{"compound": "W(110), with half a layer of O in threefold hollows (2×1)", "system": "reaction InMe3 → InMe2* + Me* (dissociative adsorption), 1.13 nm² cell", "method": "r2SCAN+rVV10", "Bader charge of the reacting In atom at the transition state [e]": 1.30, "Bader charge of the reacting C atom at the transition state [e]": -0.40}